Simulation summary

Compound  Symmetry  Functional  5p-projected electron count per Te site in the occupied bands  Occupied Te 5p band center relative to the Fermi level [eV]
Pd1 Ta2 Te5  Cmcm  r2SCAN+rVV10  4.2  -3.22